ωB97M-V//ωB97X-D3(BJ) predicts that the gas-phase dissociation MoCl(PMe3)2⁻ → MoCl(PMe3)⁻ + PMe3 (remark: not checked against measurements) has a ΔE<sub>diss</sub>(0 K) of 0.84 eV.
r²SCAN+rVV10 gives a free-standing (111) film of 5 cation layers cut from monoclinic (P21/c) ZrO2 (with 1 H2O taken up on each face per 49 Å² cell) (remark: the same calculation in HSE06 missed its lab check; sensitive to the arrangement of H; the k-mesh can miss a band edge) an ionization energy from the bulk VBM averaged over both surfaces of 7.06 eV.
ωB97M-V//r²SCAN+rVV10 gives PH<sub>3</sub>/monolayer MoS<sub>2</sub>, freestanding (coverage 0.72 per nm², intact) (remark: not checked against measurements) an adsorption energy, defined as E(adsorbate/surface) − E(surface) − E(free adsorbate) of -0.22 eV.
r²SCAN on r²SCAN+rVV10 geometries gives a C atom (bonded to 3 H and C) of intact adsorbed acetic acid on clean InP(110) slab (coverage 0.68 per nm²) a Q<sub>Bader</sub> of C (ground state) of 0.00 e, a Bader charge on C in the core-hole state, including the charge of the hole of -1.14 e and a gain in QTAIM electron population of the adsorbate due to the core hole (exaggerates the charge transfer) of 0.16.
r²SCAN + Boltzmann transport predicts that thin melt-and-quench SiO<sub>2</sub> overlayer on the (110) surface of CsCl-type IrAl (layer of 38 atoms per nm², mean of 2 samples, 101 Å² surface cell) (remark: this method missed its lab check on pure metals; a learned potential made the layer; a wider cell would probably scatter more) has a diffuse scattering fraction 1 - p (0 for specular scattering) of 0.438, a resistivity increase due to surface scattering times film thickness, per surface, for thick films, averaged over the direction of current flow of 19.01 μΩ cm nm, a (ρ − ρ<sub>bulk</sub>)·d per surface of a thick film, current parallel to [001] of 14.28 μΩ cm nm and a (ρ − ρ<sub>bulk</sub>)·d per surface of a thick film, current parallel to [1-10] of 23.57 μΩ cm nm.
r²SCAN gives wz-GaN with a cation-site La concentration of 16.7% ((0001) film at -1% biaxial strain, one quasi-random Ga40La8N48 cell, single domain) (remark: not checked against measurements) an elastic stiffness coefficient c11 (Voigt notation) of 270 GPa, an elastic stiffness coefficient c12 (Voigt notation) of 135 GPa, an elastic stiffness coefficient c13 (Voigt notation) of 105 GPa, an elastic stiffness coefficient c33 (Voigt notation) of 295 GPa and an elastic stiffness coefficient c44 (Voigt notation) of 64 GPa.
r²SCAN predicts that an In atom (bonded to 6 O; 3.86 Å from the defect) at an O vacancy holding one H (charge -1; as H on metal; the missing O was bonded to 2 In and 2 Zn; nearest metals Zn at 1.9 Å, Zn at 2.0 Å, In at 2.2 Å, In at 2.4 Å and Zn at 3.3 Å) in amorphous indium zinc oxide with an atomic In:Zn ratio of 1:2 (remark: such values missed their lab check, which had only other elements; a learned potential made the glass; it may ionize in a larger cell; metals trap two of the electrons, and in HSE06 such forms are almost never as stable as charge +1; the sign means little, as η is near 1) has a ¹¹⁵In nuclear quadrupole coupling constant (C_Q) of 92 MHz and an EFG asymmetry parameter η of 0.97.
r²SCAN predicts that an O atom (bonded to 3 In and 1 Zn; 3.19 Å from the defect) at an O vacancy (charge 0; the missing O was bonded to 2 In and 2 Zn; nearest metals In at 2.0 Å, In at 2.2 Å, Zn at 2.6 Å, Zn at 3.1 Å and In at 3.7 Å) in amorphous mixed oxide of indium, gallium and zinc in the atomic proportions 2:1:2 (remark: not checked against measurements; a learned potential made the glass; it may ionize in a larger cell; with the core hole its sign may differ) has an initial-state O 1s binding energy relative to the average for oxygen in the defect-free film of -0.43 eV and an O 1s binding energy shift in the initial-state approximation, relative to the same atom without the defect of -0.02 eV.
ωB97M-V//ωB97X-D3(BJ) gives the gas-phase dissociative ionization e⁻ + SiH3(OMe) → SiH2(OMe) + H⁺ + 2 e⁻ (remark: not checked against measurements) a thermodynamic threshold (T = 0 K) of 17.39 eV.
HSE gives Mo on Zr's site in Pb2ZrTiO6 in R3m (remark: less sure for a partly filled d or f shell; a charge may not be stable; the host's gap is unsure) a (+/0) thermodynamic transition level above the valence band edge of 2.53 eV, a (+/0) thermodynamic transition level below the conduction band edge of 1.39 eV, a (0/-) thermodynamic transition level above the valence band edge of 2.58 eV and a (0/-) thermodynamic transition level below the conduction band edge of 1.35 eV.
binary-encounter-Bethe (BEB) theory on Hartree-Fock orbitals with an ωB97M-V threshold predicts that gaseous GeH3(CF3) (name: (trifluoromethyl)germane) (remark: not checked against measurements) has a total electron-impact ionization cross section at the peak of 8.08 Å² and a peak position of the electron-impact ionization cross section of 94 eV.
r²SCAN gives a Ga atom (bonded to 4 O; 3.17 Å from the defect) at interstitial H (charge -1; as a hydroxyl; nearest metals Ga at 2.3 Å, Zn at 2.3 Å, In at 2.6 Å, Ga at 2.8 Å and Ga at 3.0 Å) in amorphous mixed oxide of indium, gallium and zinc in the atomic proportions 1:2:1 (remark: not checked against measurements; a learned potential made the glass; it may ionize in a larger cell; metals trap two of the electrons, and in HSE06 such forms are almost never as stable as charge +1; without the cell's charged background, about 0.2 eV higher per unit of positive charge; with the core hole its sign may differ) an initial-state Ga 1s binding energy relative to the average for gallium in the defect-free film of -0.20 eV and a Ga 1s binding energy shift in the initial-state approximation, relative to the same atom without the defect of -0.18 eV.
PBEsol + Boltzmann transport with a constant mean free path gives the hafnium copper germanide Hf<sub>3</sub>Cu<sub>4</sub>Ge<sub>2</sub> in P-62m, hexagonal (r2SCAN structure) (remark: the same calculation in r2SCAN missed its lab check) an initial slope dρ_H/dB of the ordinary Hall resistivity for B ∥ a at 295 K (negative if electron-like) of -7.64 ×10⁻¹⁰ m³/C, a normal Hall coefficient at 295 K in a weak magnetic field parallel to c (negative for n-type conduction) of -1.57 ×10⁻¹⁰ m³/C and an ordinary R<sub>H</sub> at 295 K (low-field limit, directional average, negative if electron-like) of -5.62 ×10⁻¹⁰ m³/C.
PBEsol ΔSCF on r²SCAN+rVV10 geometries gives a B atom (bonded to 3 Cl, and to N of the surface) of intact adsorbed BCl3 on NH<sub>2</sub>/NH<sub>3</sub>-terminated AlN(0001) (3:1, one adsorbate on each top Al atom) (coverage 1.00 per nm²) (remark: its lab check passed, but had no case like this; the slab has an unscreened polarization field; the slab's own field lowers the top's lines by roughly 0.55 eV against the substrate's) a B 1s core ionization energy (relative to the vacuum level of the surface with no adsorbate, calibrated using one experimental peak) of 196.61 eV.
rev-vdW-DF2 predicts that the reaction MoCpN(CO)2* → MoCpN(CO)* + CO* on Mo(110) has a d<sub>TS</sub>(Mo-C), breaking bond of 2.70 angstrom, an absolute value of the transition-state imaginary frequency, frozen slab of 131 cm^-1, a net charge on the adsorbate at the saddle point (Bader partitioning) of -2.61 e and a zero-point energy contribution to the forward activation barrier of -0.04 eV.
GGA-PBEsol gives Au on Ga's site in wurtzite GaN in P63mc (charge +1, 3 unpaired electrons) (remark: from a small supercell, whose images affect the defect strongly) a smallest eigenvalue of the on-site force-constant matrix of Au of 8.9 eV/Å², an intermediate principal on-site spring constant k<sub>mid</sub> of gold of 8.9 eV/Å² and an on-site force constant of Au along the stiffest direction of 9.8 eV/Å².